Simulation summary

Calculations on a single Fe atom adsorbed on monolayer MoTe2 with r2SCAN+rVV10 yield a distance to the nearest Te atom (at the easiest hop's saddle) of 2.64 Å, a height above the clean surface's outermost atom (at the easiest hop's saddle) of 1.90 Å, a Bader charge (at the easiest hop's saddle) of 0.29 e and a magnitude of its Hirshfeld spin moment (at the easiest hop's saddle) of 3.50 μB.